Crystal, System, Functional, Remark, Partial charge of the attacked zinc from Bader analysis [e], q_Bader(leaving O) [e], Bader charge of the molecule-derived N [e], Bader charge of the transferred hydrogen [e]
non-crystalline InGaZnO4, "reaction Zn-O + NH3 → Zn-NH2 + H-O of one molecule with one Zn-O bond, at one 1.97 Å bond picked as typical, with the attacked Zn bonded to 5 O, and the leaving O to 1 Zn and 3 In at angles of 92°, 115° and 139° to the bond, with the molecule beside it, before it reacts", r2SCAN+rVV10, a learned potential made the glass; other bonds change too, 1.33, -1.27, -1.37, 0.46